Simulation summary

formula; space group; case; observed; method; calculated band gap [eV]
Al3PAsSb; C222; -3% uniaxial strain along [010]; -; evGW0@r2SCAN; 1.6
CO2; P42/mnm, #136; -; -; TPSSh; 8.0
ordered ZnSe0.125Te0.875; P-4m2, #115; -; -; PBEsol+D3(BJ); 1.3
ZnN6; C2, #5; under biaxial strain of -0.8% in the (001) plane; -; DFT-HSE06; 4.9
CdLaPt2Al2; P-3m1; -; -; r2SCAN+SOC; 0.0
NaAuBaTe2; P2/c, #13; -; -; DSH; 3.0
TiWSi2C4; P3m1; -; -; HISS; 0.0
Mn3InC; Pm-3m, #221; -; -; DFT-PBEsol; 0.0
Cu2SnS3; Cc; -1% uniaxial strain along [001]; -; optB88-vdW; 0.0
KGaGe; P63/mmc, #194; -; -; r2SCAN0; 1.5
VIr5; P4/mmm, #123; -; -; DFT-PBEsol; 0.0
MnTe; Cmc21, #36; -; MnTe (NiAs type, P63/mmc): band gap = 1.3 eV; DD-RSH-CAM; 3.1